Calculated properties

atomic O adsorbed on ferromagnetic Ni(111), 2 O* per cell, areal density 4.2 nm⁻², weakest-binding O at its minimum-energy site, other O* staying adsorbed by rev-vdW-DF2 -> largest displacement of a host atom (in the cell, from all its O atoms together) 0.08 Å, strain energy of the host lattice (in the cell, from all its O atoms together) 0.12 eV
A-type La2O3, V_O-Hf_La, charge -2, spin 3/2, on the O site with 4 La at a mean 2.39 Å, about C3v symmetry, nucleus: O with 1 Hf at 2.02 Å and 3 La at 2.43 to 2.67 Å, 2.67 Å from the atom with the most spin, mean of 3 alike by DD-PBE0 on HSE06 geometries (remark: the ground state is unsure) -> isotropic ¹⁷O hyperfine coupling a -1.70 MHz, axial ¹⁷O hyperfine coupling b (A∥ = a + 2b) -1.17 MHz, quadrupole coupling eQVzz/h of ¹⁷O -1.47 MHz, net spin on the atom (in its Voronoi cell) 0.108 electrons
4H-SiC, O_C-Ga_Si, 4H host, complex of charge +1 spanning the Si site (4 C atoms 1.89–1.90 Å away) and the C site (4 Si atoms 1.88–1.90 Å away) by DFT (r2SCAN) (remark: such values missed their lab check) -> initial-state Si 2p binding-energy shift from the perfect crystal (mean over 3 atoms 2.5 Å from the defect's centre) 1.43 eV, initial-state C 1s binding-energy shift from the perfect crystal (mean over 3 atoms 2.5 Å from the defect's centre) 0.12 eV, initial-state C 1s binding-energy shift from the perfect crystal (mean over 5 atoms 3.2 Å from the defect's centre) 0.63 eV, initial-state C 1s binding-energy shift from the perfect crystal (mean over 3 atoms 3.9 Å from the defect's centre) 0.56 eV, initial-state Si 2p binding-energy shift from the perfect crystal (mean over 3 atoms 3.9 Å from the defect's centre) 0.22 eV
amorphous gallium-zinc oxide (5:1 Ga:Zn), Ga atom (with a share of the trapped electrons; neighbours O at 1.87, 1.90 and 1.91 Å; nearest metal Ga at 2.65 Å; 1.56 Å from the defect) at an O vacancy (charge 0; the missing O was bonded to 3 Ga; nearest metals Ga at 1.5 Å, Ga at 1.6 Å, Ga at 2.2 Å, Ga at 3.1 Å and Zn at 3.5 Å) by DFT (r2SCAN) (remark: not checked against measurements; a learned potential made the glass; with the core hole its sign may differ) -> initial-state Ga 1s binding-energy shift (relative to its element's mean in the defect-free film) -0.54 eV, initial-state Ga 1s binding-energy shift (relative to the same atom without the defect) -0.10 eV
the reaction RuCl2(CO)3* → RuCl(CO)3* + Cl* on Al-terminated RuAl(100) precovered with 1.9 CH3CH(CH2)CH3 per nm², 1.07 nm² cell by harmonic transition-state theory on optB88-vdW//rev-vdW-DF2 (remark: the same calculation in rev-vdW-DF2 missed its lab check on clean surfaces' barriers; it may split as it lands; no saddle was found on the path; may be too fast, as any rise to the separated fragments isn't counted) -> log10 of the forward rate constant in s⁻¹ (200 °C) 13.0, log10 of the forward rate constant in s⁻¹ (300 °C) 13.1, log10 of the forward rate constant in s⁻¹ (400 °C) 13.1
Si–O bond cleavage in Si(OH)2F-OSi(OH)3 (a cluster model of SiO2) by HF2⁻ in aqueous solution, associative attack at 1 molar etchant, with 6 more water molecules included explicitly by B3LYP-D4/C-PCM (remark: this method missed its lab check) -> Gibbs energy rise at 25 °C (between the two points that set ωB97M-V's barrier) 56.1 kJ/mol
hcp Ru(0001) / 3 atomic planes of N-terminated rock-salt TiN(111) / hcp Ru(0001) junction, bottom/middle/top, surface cell ratio 9:7:9, ε_max = 1.6%, in-plane rotation of close-packed rows between adjacent crystals 19° (lower interface), 19° (upper interface) by DFT (PBEsol) (remark: the same calculation in r2SCAN missed its lab check; an idealized interface) -> work of adhesion (between the lower Ru and the TiN) 3.55 J/m²
amorphous indium-zinc oxide (1:3 In:Zn), O atom (of a hydroxyl; neighbours Zn at 2.00 Å (which has 4 O), Zn at 2.01 Å (4 O), Zn at 2.07 Å (5 O); H at 0.968 Å; 0.97 Å from the defect) at an O vacancy holding two H (charge +2; as one H on metal and a hydroxyl; the missing O was bonded to 3 In and 1 Zn; nearest metals Zn at 1.7 Å, In at 2.0 Å, In at 2.6 Å, In at 3.0 Å and In at 3.6 Å) by HSE06 on r²SCAN geometries (remark: such values missed their lab check; a learned potential made the glass) -> quadrupole coupling C_Q of ¹⁷O -6.41 MHz, field-gradient asymmetry η 0.07
ZrB2 (space group P6/mmm), O_i migration, direction of maximum diffusivity, which lies in the (001) plane by r²SCAN + harmonic transition-state theory (remark: not checked against measurements) -> log10 of the diffusivity in m²/s (100 °C) -21.3, log10 of the diffusivity in m²/s (400 °C) -14.9, log10 of the diffusivity in m²/s (800 °C) -11.9, activation energy of diffusion (Arrhenius slope at 400 °C) 1.06 eV, log10 of the diffusion prefactor D0 in m²/s (400 °C) -7.0
amorphous In-Ga-Zn oxide (In:Ga:Zn = 10:1:1), In atom (bonded to 6 O; 4.00 Å from the defect) at an O vacancy with one H 3.3 Å away (charge -1; as H on metal; the missing O was bonded to 2 Ga and 1 Zn; the metals nearest to the vacant site are Ga at 1.6 Å, In at 2.0 Å, Ga at 2.2 Å, Zn at 3.3 Å and In at 3.7 Å) by DFT (r2SCAN) (remark: such values missed their lab check, which had only other elements; a learned potential made the glass; it may ionize in a larger cell; metals trap two of the electrons, and in HSE06 such forms are almost never as stable as charge +1; includes a lasting rearrangement of the glass) -> quadrupole coupling C_Q of ¹¹⁵In -108 MHz, field-gradient asymmetry η 0.83
amorphous In-Ga oxide (In:Ga = 1:1), In atom (with a share of the trapped electrons; neighbours O at 2.09, 2.13, 2.16 and 2.33 Å; nearest metal In at 3.02 Å; 4.16 Å from the defect) at interstitial H (charge -1; as a hydroxyl; nearest metals Ga at 2.3 Å, In at 2.6 Å, In at 2.7 Å, Ga at 2.7 Å and Ga at 2.7 Å) by HSE06 on r²SCAN geometries (remark: such values missed their lab check, which had only other elements; a learned potential made the glass; metals trap two of the electrons, and in HSE06 such forms are almost never as stable as charge +1; includes a lasting rearrangement of the glass; the sign means little, as η is near 1) -> quadrupole coupling C_Q of ¹¹⁵In 210 MHz, field-gradient asymmetry η 1
GaN (space group P63mc), decohesion at a (10-10) layer of scandium atoms substituting for gallium, wurtzite phase, Sc areal density 1.51 nm⁻², i.e. 1 per 4 in-plane primitive cells, no net charge, cleavage between atomic layers separated by 1.84 Å, mixed Ga/N termination on each side by DFT (r2SCAN) -> rigid separation energy (rigidly separated, far apart) 4.654 J/m²
ZrN (space group Fm-3m), O on N's site at the coherent twin boundary through the cations on (111) by DFT (r2SCAN) (remark: not checked against measurements; the reference site may not be converged) -> segregation energy (on the site nearest the fault plane, negative if bound) -0.036 eV, change in the fault energy per 1% of sites (estimated for a dilute random solution) -0.1 mJ/m²
rhombohedral TiBaO3, Ag_i by hybrid DFT (HSE06) (remark: a lower state may be missing; this method missed its lab check on levels) -> emission width at 300 K (electron capture at charge +2) 0.72 eV
Si0.5Ge0.5 (100) with each dimer carrying OH on its Si atom and H on its Ge atom, alternating from one side of the row to the other, reaction O-H* + InMe3 → O-InMe2* + CH4 (first ligand exchange), 1.22 nm² slab cell by HSE06-D3(BJ)//r²SCAN+rVV10 (remark: not checked against measurements; one random arrangement of the alloy) -> adsorption energy before reaction (negative if bound) -1.07 eV, reaction energy (from the separated reactants to the separated products) -1.57 eV, reaction energy (from the separated reactants to the adsorbed products, before desorption) -1.65 eV, desorption energy of the gaseous product 0.08 eV
gaseous OsO2F2, name: difluorodioxoosmium by G0W0@ωB97X-D3(BJ)//ωB97X-D3(BJ) (remark: not checked against measurements) -> binding energy of occupied level 7 (counted from the highest, with levels of like energy grouped) 16.3 eV, binding energy of occupied level 8 (counted from the highest, with levels of like energy grouped) 17.1 eV, binding energy of occupied level 9 (counted from the highest, with levels of like energy grouped) 17.3 eV, binding energy of occupied level 10 (counted from the highest, with levels of like energy grouped) 17.7 eV, binding energy of occupied level 11 (counted from the highest, with levels of like energy grouped) 18.1 eV, binding energy of occupied level 12 (counted from the highest, with levels of like energy grouped) 30.8 eV